Calculated properties

| Compound | Space group | System | Functional | Remark | Mean phonon-defect scattering rate from the force-constant change alone (2 THz) [ns⁻¹] | Mean phonon-defect scattering rate from the force-constant change alone (3 THz) [ns⁻¹] | Mean phonon-defect scattering rate from the force-constant change alone (4 THz) [ns⁻¹] | Mean phonon-defect scattering rate from the force-constant change alone (6 THz) [ns⁻¹] | Mean phonon-defect scattering rate from the force-constant change alone (8 THz) [ns⁻¹] | Mean phonon-defect scattering rate from the force-constant change alone (12 THz) [ns⁻¹] |
|---|---|---|---|---|---|---|---|---|---|---|
| 3C-SiC | F-43m | Ca on Si's site, charge -1, 1 unpaired electron, no free-carrier scattering, 1e20 defects/cm³ | PBEsol (partly with r²SCAN force constants) + T-matrix and Boltzmann transport | the same calculation in r2SCAN missed its lab check on dopants that give free carriers; the defect's scattering is probably a little low; leaves out scattering by the defect's spin or reorientation; from a small supercell, whose images affect the defect strongly; sensitive to a small gap between the defect's levels | 2.9 | 350 | 37 | 200 | 120 | 61 |